1. unmodified tantalum (110), ordered monolayer of the carboxylic acid C12H24O3 (R-COOH → RCOO* + ½ H2, R = 11-hydroxyundecyl), packing density 4.35 molecules/nm², 1 per supercell: optB88-vdW on rev-vdW-DF2 geometries (remark: not checked against measurements; noisy by about 0.05 eV) work function Φ of the uncoated substrate 4.99 eV
2. unmodified aluminum (111), ordered monolayer of the alkyne C20H38 (R-C≡CH → RCC* + ½ H2, R = octadecyl), packing density 4.15 molecules/nm², 2 per supercell: r²SCAN+rVV10 on rev-vdW-DF2 geometries (remark: not checked against measurements) work function Φ of the uncoated substrate 4.15 eV
3. bare θ-TaN(0001), ending in Ta, ordered monolayer of the amine C6H7N (R-NH2 → RNH2*, R = phenyl), 4.48 molecules per nm², 2 per cell: r²SCAN+rVV10 on rev-vdW-DF2 geometries (remark: not checked against measurements) work function Φ of the uncoated substrate 5.24 eV
4. clean RuO2(110), ordered monolayer of the amine C18H39N (R-NH2 → RNH2*, R = octadecyl), packing density 3.4 molecules/nm², 2 per supercell: r²SCAN+rVV10 on rev-vdW-DF2 geometries (remark: not checked against measurements; r2SCAN+rVV10's magnetism here may be an artefact) work function Φ of the uncoated substrate 5.61 eV
5. unmodified titanium (0001), ordered monolayer of the amine C6H7N (R-NH2 → RNH2*, R = phenyl), packing density 4.49 molecules/nm², 2 per supercell: BEEF-vdW on rev-vdW-DF2 geometries (remark: not checked against measurements; r2SCAN+rVV10's magnetism here may be an artefact) work function Φ of the uncoated substrate 4.53 eV